DFT results

compound & functional & remark & energy of the defect at the boundary minus that of the same defect in bulk TiN [eV] \\
\hline
diffusion of the pair of substitutional Fe and a vacancy on Ti sites along the Σ3 (112)[1-10] symmetric tilt grain boundary in rock-salt TiN & DFT (PBEsol) & not checked against measurements & -1.89 \\